DFT results

1. Ti₃VN₄ in Pm3̄m, No. 221: r2SCAN meta-GGA colour CIELAB (L*) 84, colour CIELAB (a*) -7, colour CIELAB (b*) 26, colour CIELAB (C*) 27